Calculated properties

* HfPd₂O₆ (space group P3̄1m, #162): DFT-LDA harmonic average of the effective mass of holes over crystal directions 1.317 m_e, VRH shear modulus G 97.99 GPa, Young's modulus (Voigt–Reuss–Hill average) 258.6 GPa, elastic stiffness c11 391.5 GPa, elastic stiffness c12 200.1 GPa